Computed values

Br-doped 2H-MoS2 (P63/mmc) with 1% of S sites substituted (3.7×10²⁰ cm⁻³) (bulk layered crystal, periodic array of neutral dopants, at the undoped r2SCAN+rVV10 lattice, site symmetry m, no spin-orbit coupling) was studied in LAK on r²SCAN+rVV10 geometries (remark: not checked against measurements; another form is close in energy, and other methods may prefer it), where its host-core-aligned shift of the valence band maximum (VBM) with doping equals -0.008 eV, its Bloch spectral weight of the VB edge equals 99 %, its Br share of the VB edge equals 0.1 %, its Ev(minority spin) − Ev(majority spin) equals 0.014 eV, its conduction-band shift ΔEc relative to the undoped crystal, aligned at the host cores equals -0.018 eV and its spectral weight PKm(k) of the conduction band edge state equals 83 %.
heavily doped InP (F-43m) with 3.12% substitution of In by B ([B] = 6.1×10²⁰ cm⁻³) (periodic array of neutral dopants, at the undoped r2SCAN+rVV10 lattice, no spin-orbit coupling) was studied in LAK on r²SCAN geometries (remark: not checked against measurements), where its host-core-aligned shift of the valence band maximum (VBM) with doping equals 0.005 eV, its Bloch spectral weight of the VB edge equals 95 %, its B share of the VB edge equals 0.3 %, its conduction-band shift ΔEc relative to the undoped crystal, aligned at the host cores equals -0.201 eV, its spectral weight PKm(k) of the conduction band edge state equals 82 % and its CBM weight on B equals 3.3 %.
BAs (F-43m) with Te on 6.25% of the As sites (2.3×10²¹ cm⁻³) (periodic array of neutral dopants, at the undoped r2SCAN lattice, no spin-orbit coupling) was studied in DFT (r2SCAN) (remark: not checked against measurements), where its host-core-aligned shift of the valence band maximum (VBM) with doping equals -0.102 eV, its Bloch spectral weight of the VB edge equals 99 %, its Te share of the VB edge equals 4.3 %, its conduction-band shift ΔEc relative to the undoped crystal, aligned at the host cores equals -0.168 eV, its spectral weight PKm(k) of the conduction band edge state equals 99 % and its CBM weight on Te equals 9.5 %.
diamond:Sn (Fd-3m host, 0.781% Sn occupancy of the C sites, 1.4×10²¹ dopants per cm³) (periodic array of neutral dopants, at the undoped r2SCAN lattice, no spin-orbit coupling) was studied in LAK on r²SCAN geometries (remark: not checked against measurements), where its host-core-aligned shift of the valence band maximum (VBM) with doping equals 0.471 eV, its Bloch spectral weight of the VB edge equals 55 %, its Sn share of the VB edge equals 16 %, its conduction-band shift ΔEc relative to the undoped crystal, aligned at the host cores equals -0.013 eV, its spectral weight PKm(k) of the conduction band edge state equals 95 % and its CBM weight on Sn equals 2.8 %.
Within DFT (r2SCAN), heavily doped InP (F-43m) with 1.56% substitution of P by N ([N] = 3.1×10²⁰ cm⁻³) (periodic array of neutral dopants, at the undoped r2SCAN+rVV10 lattice, no spin-orbit coupling) (remark: not checked against measurements) is found to have a host-core-aligned shift of the valence band maximum (VBM) with doping of -0.012 eV, a Bloch spectral weight of the VB edge of 98 %, a N share of the VB edge of 0.6 %, a conduction-band shift ΔEc relative to the undoped crystal, aligned at the host cores of -0.280 eV, a spectral weight PKm(k) of the conduction band edge state of 69 % and a CBM weight on N of 3.8 %.
Within TASK on r²SCAN geometries, cubic SrTiO3 (Pm-3m) with Cl on 1.23% of the O sites (6.2×10²⁰ cm⁻³) (periodic array of neutral dopants, at the undoped r2SCAN lattice, no spin-orbit coupling) (remark: not checked against measurements; forms that distort the whole host were lower) is found to have a host-core-aligned shift of the valence band maximum (VBM) with doping of -0.034 eV, a Bloch spectral weight of the VB edge of 97 %, a Cl share of the VB edge of 0.4 %, a conduction-band shift ΔEc relative to the undoped crystal, aligned at the host cores of 0.032 eV, a spectral weight PKm(k) of the conduction band edge state of 96 % and a CBM weight on Cl of 0.2 %.
Within LAK on r²SCAN geometries, the 4H polytype of SiC (P6₃mc) in which cadmium occupies 1.56% of the carbon sites (7.6×10²⁰ dopants per cm³) (periodic array of neutral dopants, site beside 4 Si (hexagonal), at the undoped r2SCAN lattice, site symmetry 3m, no spin-orbit coupling) (remark: not checked against measurements) is found to have a host-core-aligned shift of the valence band maximum (VBM) with doping of -0.100 eV, a Bloch spectral weight of the VB edge of 87 %, a Cd share of the VB edge of 0.4 %, an Ev(minority spin) − Ev(majority spin) of 0.019 eV, a conduction-band shift ΔEc relative to the undoped crystal, aligned at the host cores of 0.034 eV and a spectral weight PKm(k) of the conduction band edge state of 89 %.
rutile GeO2 (P42/mnm) with Cl at 3.12% of the O positions and a dopant density of 2.2 × 10²¹ /cm³ (periodic array of neutral dopants, at the undoped r2SCAN lattice, no spin-orbit coupling) was studied in DFT (r2SCAN) (remark: not checked against measurements), where its host-core-aligned shift of the valence band maximum (VBM) with doping equals -0.020 eV, its Bloch spectral weight of the VB edge equals 95 %, its Cl share of the VB edge equals 3.8 %, its conduction-band shift ΔEc relative to the undoped crystal, aligned at the host cores equals -0.046 eV, its spectral weight PKm(k) of the conduction band edge state equals 97 % and its CBM weight on Cl equals 1.8 %.
Within TASK on r²SCAN geometries, heavily doped InAs (F-43m) with 1.56% substitution of In by Tl ([Tl] = 2.8×10²⁰ cm⁻³) (periodic array of neutral dopants, at the undoped r2SCAN+rVV10 lattice, no spin-orbit coupling) (remark: not checked against measurements) is found to have a host-core-aligned shift of the valence band maximum (VBM) with doping of 0.008 eV, a Bloch spectral weight of the VB edge of 100 %, a Tl share of the VB edge of 0.5 %, a conduction-band shift ΔEc relative to the undoped crystal, aligned at the host cores of -0.030 eV, a spectral weight PKm(k) of the conduction band edge state of 99 % and a CBM weight on Tl of 2.0 %.
Within DFT (r2SCAN), Se-doped SnO2 (P42/mnm, 3.12% of O sites substituted, 1.7×10²¹ cm⁻³) (periodic array of neutral dopants, at the undoped r2SCAN lattice, site symmetry m, no spin-orbit coupling) (remark: not checked against measurements; another form is close in energy, and other methods may prefer it) is found to have a host-core-aligned shift of the valence band maximum (VBM) with doping of -0.146 eV, a Bloch spectral weight of the VB edge of 78 %, a Se share of the VB edge of 2.3 %, a conduction-band shift ΔEc relative to the undoped crystal, aligned at the host cores of 0.185 eV, a spectral weight PKm(k) of the conduction band edge state of 93 % and a CBM weight on Se of 3.7 %.
Within DFT (r2SCAN), Si-doped In2O3 (Ia-3, 4.8×10²⁰ cm⁻³, 1.56% of In sites substituted) (periodic array of neutral dopants, site beside 6 O, at the undoped r2SCAN lattice, site symmetry -3, no spin-orbit coupling) (remark: not checked against measurements; another form is close in energy, and other methods may prefer it) is found to have a host-core-aligned shift of the valence band maximum (VBM) with doping of 0.007 eV, a Bloch spectral weight of the VB edge of 92 %, a Si share of the VB edge of 0.0 %, a conduction-band shift ΔEc relative to the undoped crystal, aligned at the host cores of -0.039 eV, a spectral weight PKm(k) of the conduction band edge state of 99 % and a CBM weight on Si of 0.5 %.
Within LAK on r²SCAN geometries, Ge-doped In2O3 (Ia-3, 4.8×10²⁰ cm⁻³, 1.56% of In sites substituted) (periodic array of neutral dopants, site beside 6 O, at the undoped r2SCAN lattice, site symmetry -3, no spin-orbit coupling) (remark: not checked against measurements; another form is close in energy, and other methods may prefer it) is found to have a host-core-aligned shift of the valence band maximum (VBM) with doping of -0.004 eV, a Bloch spectral weight of the VB edge of 95 %, a Ge share of the VB edge of 0.0 %, a conduction-band shift ΔEc relative to the undoped crystal, aligned at the host cores of -0.056 eV, a spectral weight PKm(k) of the conduction band edge state of 99 % and a CBM weight on Ge of 1.2 %.
beta-Ga2O3 (C2/m) containing 1.6×10²¹ manganese atoms per cubic centimeter in place of 4.17% of its gallium atoms (periodic array of neutral dopants, site beside 6 O, at the undoped r2SCAN lattice, site symmetry m, no spin-orbit coupling) was studied in TASK on r²SCAN geometries (remark: not checked against measurements; another form is close in energy, and other methods may prefer it), where its host-core-aligned shift of the valence band maximum (VBM) with doping equals 0.003 eV, its Bloch spectral weight of the VB edge equals 97 %, its Mn share of the VB edge equals 4.4 %, its Ev(minority spin) − Ev(majority spin) equals 0.013 eV, its conduction-band shift ΔEc relative to the undoped crystal, aligned at the host cores equals 0.107 eV and its spectral weight PKm(k) of the conduction band edge state equals 98 %.
wurtzite CdS (P6₃mc) in which 2.78% of the Cd sites hold Ga, a dopant density of 5.5×10²⁰ cm⁻³ (periodic array of neutral dopants, at the undoped r2SCAN+rVV10 lattice, no spin-orbit coupling) was studied in TASK on r²SCAN geometries (remark: not checked against measurements), where its host-core-aligned shift of the valence band maximum (VBM) with doping equals -0.036 eV, its Bloch spectral weight of the VB edge equals 94 %, its Ga share of the VB edge equals 0.1 %, its conduction-band shift ΔEc relative to the undoped crystal, aligned at the host cores equals -0.154 eV, its spectral weight PKm(k) of the conduction band edge state equals 93 % and its CBM weight on Ga equals 5.8 %.
heavily doped AlP (F-43m) with 1.56% substitution of Al by C ([C] = 3.8×10²⁰ cm⁻³) (periodic array of neutral dopants, at the undoped r2SCAN lattice, no spin-orbit coupling) was studied in LAK on r²SCAN geometries (remark: not checked against measurements), where its host-core-aligned shift of the valence band maximum (VBM) with doping equals 0.017 eV, its Bloch spectral weight of the VB edge equals 98 %, its C share of the VB edge equals 0.2 %, its Ev(minority spin) − Ev(majority spin) equals 0.007 eV, its conduction-band shift ΔEc relative to the undoped crystal, aligned at the host cores equals -0.007 eV and its spectral weight PKm(k) of the conduction band edge state equals 95 %.
AlP (F-43m) with C on 6.25% of the Al sites (1.5×10²¹ cm⁻³) (periodic array of neutral dopants, at the undoped r2SCAN lattice, no spin-orbit coupling) was studied in LAK on r²SCAN geometries (remark: not checked against measurements), where its host-core-aligned shift of the valence band maximum (VBM) with doping equals 0.070 eV, its Bloch spectral weight of the VB edge equals 94 %, its C share of the VB edge equals 0.9 %, its Ev(minority spin) − Ev(majority spin) equals 0.031 eV, its conduction-band shift ΔEc relative to the undoped crystal, aligned at the host cores equals -0.010 eV and its spectral weight PKm(k) of the conduction band edge state equals 90 %.
Se-substituted GaSb (F-43m, Sb-site dopant fraction 6.25%, dopant concentration 1.1×10²¹ cm⁻³) (periodic array of neutral dopants, at the undoped r2SCAN+rVV10 lattice, no spin-orbit coupling) was studied in HSE06 on r²SCAN geometries (remark: not checked against measurements), where its host-core-aligned shift of the valence band maximum (VBM) with doping equals -0.137 eV, its Bloch spectral weight of the VB edge equals 94 %, its Se share of the VB edge equals 2.2 %, its conduction-band shift ΔEc relative to the undoped crystal, aligned at the host cores equals -0.417 eV, its spectral weight PKm(k) of the conduction band edge state equals 83 % and its CBM weight on Se equals 4.3 %.
Within HSE06 on r²SCAN geometries, GaP (F-43m) with In on 3.12% of the Ga sites (7.7×10²⁰ cm⁻³) (periodic array of neutral dopants, at the undoped r2SCAN lattice, no spin-orbit coupling) (remark: not checked against measurements) is found to have a host-core-aligned shift of the valence band maximum (VBM) with doping of 0.015 eV, a Bloch spectral weight of the VB edge of 99 %, an In share of the VB edge of 1.2 %, a conduction-band shift ΔEc relative to the undoped crystal, aligned at the host cores of 0.001 eV, a spectral weight PKm(k) of the conduction band edge state of 99 % and a CBM weight on In of 1.8 %.
In2O3 (Ia-3) with Te on 3.12% of the In sites (9.5×10²⁰ cm⁻³) (periodic array of neutral dopants, site beside 6 O, at the undoped r2SCAN lattice, site symmetry 3, no spin-orbit coupling) was studied in HSE06 on r²SCAN geometries (remark: not checked against measurements; another form is close in energy, and other methods may prefer it), where its host-core-aligned shift of the valence band maximum (VBM) with doping equals -0.045 eV, its Bloch spectral weight of the VB edge equals 92 %, its Te share of the VB edge equals 0.2 %, its conduction-band shift ΔEc relative to the undoped crystal, aligned at the host cores equals 0.239 eV, its spectral weight PKm(k) of the conduction band edge state equals 74 % and its CBM weight on Te equals 6.9 %.
N-doped 2H-MoTe2 (P63/mmc, 6.25% of Te sites substituted, 1.6×10²¹ cm⁻³) (bulk layered crystal, periodic array of neutral dopants, at the undoped r2SCAN+rVV10 lattice, no spin-orbit coupling) was studied in r²SCAN on r²SCAN+rVV10 geometries (remark: not checked against measurements), where its host-core-aligned shift of the valence band maximum (VBM) with doping equals -0.307 eV, its Bloch spectral weight of the VB edge equals 63 %, its N share of the VB edge equals 2.1 %, its conduction-band shift ΔEc relative to the undoped crystal, aligned at the host cores equals 0.178 eV, its spectral weight PKm(k) of the conduction band edge state equals 73 % and its CBM weight on N equals 0.4 %.
Within LAK on r²SCAN geometries, heavily doped CdTe (F-43m) with 1.56% substitution of Te by Br ([Br] = 2.3×10²⁰ cm⁻³) (periodic array of neutral dopants, at the undoped r2SCAN+rVV10 lattice, no spin-orbit coupling) (remark: not checked against measurements) is found to have a host-core-aligned shift of the valence band maximum (VBM) with doping of -0.024 eV, a Bloch spectral weight of the VB edge of 97 %, a Br share of the VB edge of 0.1 %, a conduction-band shift ΔEc relative to the undoped crystal, aligned at the host cores of -0.067 eV, a spectral weight PKm(k) of the conduction band edge state of 97 % and a CBM weight on Br of 0.7 %.
Ge-substituted AlSb (F-43m, Sb-site dopant fraction 6.25%, dopant concentration 1.1×10²¹ cm⁻³) (periodic array of neutral dopants, at the undoped r2SCAN+rVV10 lattice, no spin-orbit coupling) was studied in LAK on r²SCAN geometries (remark: not checked against measurements), where its host-core-aligned shift of the valence band maximum (VBM) with doping equals 0.136 eV, its Bloch spectral weight of the VB edge equals 99 %, its Ge share of the VB edge equals 6.0 %, its conduction-band shift ΔEc relative to the undoped crystal, aligned at the host cores equals 0.089 eV, its spectral weight PKm(k) of the conduction band edge state equals 99 % and its CBM weight on Ge equals 1.4 %.
α-Ga2O3 (R-3c) doped with Ce on 1.56% of the Ga sites (6.5×10²⁰ cm⁻³) (periodic array of neutral dopants, at the undoped r2SCAN lattice, no spin-orbit coupling) was studied in LAK on r²SCAN geometries (remark: not checked against measurements; dopant states pin the Fermi level, so the carrier count is an estimate), where its host-core-aligned shift of the valence band maximum (VBM) with doping equals -0.015 eV, its Bloch spectral weight of the VB edge equals 91 %, its Ce share of the VB edge equals 0.3 %, its Ev(minority spin) − Ev(majority spin) equals 0.001 eV, its conduction-band shift ΔEc relative to the undoped crystal, aligned at the host cores equals 0.069 eV and its spectral weight PKm(k) of the conduction band edge state equals 95 %.
Within HSE06 on r²SCAN geometries, 4H-SiC (P63mc) with Se on 2.78% of the C sites (1.3×10²¹ cm⁻³) (periodic array of neutral dopants, site beside 4 Si (hexagonal), at the undoped r2SCAN lattice, site symmetry m, no spin-orbit coupling) (remark: not checked against measurements; another form is close in energy, and other methods may prefer it) is found to have a host-core-aligned shift of the valence band maximum (VBM) with doping of 0.007 eV, a Bloch spectral weight of the VB edge of 91 % and a Se share of the VB edge of 7.5 %.
wurtzite CdS (P6₃mc) in which 2.78% of the S sites hold Cl, a dopant density of 5.5×10²⁰ cm⁻³ (periodic array of neutral dopants, at the undoped r2SCAN+rVV10 lattice, no spin-orbit coupling) was studied in LAK on r²SCAN geometries (remark: not checked against measurements), where its host-core-aligned shift of the valence band maximum (VBM) with doping equals -0.030 eV, its Bloch spectral weight of the VB edge equals 94 %, its Cl share of the VB edge equals 0.2 %, its conduction-band shift ΔEc relative to the undoped crystal, aligned at the host cores equals -0.064 eV, its spectral weight PKm(k) of the conduction band edge state equals 99 % and its CBM weight on Cl equals 1.0 %.
Within TASK on r²SCAN geometries, wz-CdSe (P6_3mc) with Ga substituting on 6.25% of the Cd sites, 1.1×10²¹ cm⁻³ (periodic array of neutral dopants, at the undoped r2SCAN+rVV10 lattice, no spin-orbit coupling) (remark: not checked against measurements; its carriers are neither clearly free nor bound) is found to have a host-core-aligned shift of the valence band maximum (VBM) with doping of -0.058 eV, a Bloch spectral weight of the VB edge of 94 % and a Ga share of the VB edge of 0.2 %.
Within LAK on r²SCAN geometries, InAlP2:Si (P-4m2, [Si] = 3.4×10²⁰ cm⁻³, 3.12% of Al sites) (ordered alloy, periodic array of neutral dopants, at the undoped r2SCAN lattice, no spin-orbit coupling) (remark: not checked against measurements) is found to have a host-core-aligned shift of the valence band maximum (VBM) with doping of -0.012 eV, a Bloch spectral weight of the VB edge of 99 %, a Si share of the VB edge of 0.1 %, a conduction-band shift ΔEc relative to the undoped crystal, aligned at the host cores of -0.039 eV, a spectral weight PKm(k) of the conduction band edge state of 95 % and a CBM weight on Si of 2.8 %.
Ge (Fd-3m) with O on 0.781% of the Ge sites (3.4×10²⁰ cm⁻³) (periodic array of neutral dopants, at the undoped r2SCAN lattice, site symmetry mm2, no spin-orbit coupling, conduction band edge taken at L) was studied in LAK on r²SCAN geometries (remark: not checked against measurements; another form is close in energy, and other methods may prefer it; its carriers are neither clearly free nor bound), where its host-core-aligned shift of the valence band maximum (VBM) with doping equals -0.062 eV, its Bloch spectral weight of the VB edge equals 83 %, its O share of the VB edge equals 0.7 %, its conduction-band shift ΔEc relative to the undoped crystal, aligned at the host cores equals 0.022 eV, its spectral weight PKm(k) of the conduction band edge state equals 89 % and its CBM weight on O equals 0.3 %.
bulk GaN (P63mc) in which lead occupies 6.25% of the gallium positions (impurity density 2.7×10²¹ cm⁻³) (periodic array of neutral dopants, at the undoped r2SCAN lattice, no spin-orbit coupling) was studied in LAK on r²SCAN geometries (remark: not checked against measurements; its carriers are neither clearly free nor bound), where its host-core-aligned shift of the valence band maximum (VBM) with doping equals 0.033 eV, its Bloch spectral weight of the VB edge equals 84 %, its Pb share of the VB edge equals 3.0 % and its Ev(minority spin) − Ev(majority spin) equals 0.114 eV.
anatase TiO2 (I41/amd) doped with Sn on 1.56% of the Ti sites (4.6×10²⁰ cm⁻³) (periodic array of neutral dopants, at the undoped r2SCAN lattice, no spin-orbit coupling) was studied in LAK on r²SCAN geometries (remark: not checked against measurements), where its host-core-aligned shift of the valence band maximum (VBM) with doping equals -0.005 eV, its Bloch spectral weight of the VB edge equals 100 %, its Sn share of the VB edge equals 0.0 %, its conduction-band shift ΔEc relative to the undoped crystal, aligned at the host cores equals 0.023 eV, its spectral weight PKm(k) of the conduction band edge state equals 97 % and its CBM weight on Sn equals 0.0 %.
Zn2SnO4 (P4122) doped to 1.5×10²¹ cm⁻³ with Zr on the Sn sublattice (12.5% of sites) (periodic array of neutral dopants, at the undoped r2SCAN lattice, no spin-orbit coupling) was studied in TASK on r²SCAN geometries (remark: not checked against measurements), where its host-core-aligned shift of the valence band maximum (VBM) with doping equals -0.014 eV, its Bloch spectral weight of the VB edge equals 99 %, its Zr share of the VB edge equals 0.1 %, its conduction-band shift ΔEc relative to the undoped crystal, aligned at the host cores equals 0.176 eV, its spectral weight PKm(k) of the conduction band edge state equals 94 % and its CBM weight on Zr equals 0.6 %.
β-Ga2O3:V (C2/m, [V] = 6.3×10²⁰ cm⁻³, on 1.67% of Ga sites) (periodic array of neutral dopants, site beside 6 O, at the undoped r2SCAN lattice, no spin-orbit coupling) was studied in DFT (r2SCAN) (remark: not checked against measurements), where its host-core-aligned shift of the valence band maximum (VBM) with doping equals -0.006 eV, its Bloch spectral weight of the VB edge equals 100 %, its V share of the VB edge equals 0.1 %, its Ev(minority spin) − Ev(majority spin) equals 0.001 eV, its conduction-band shift ΔEc relative to the undoped crystal, aligned at the host cores equals 0.045 eV and its spectral weight PKm(k) of the conduction band edge state equals 99 %.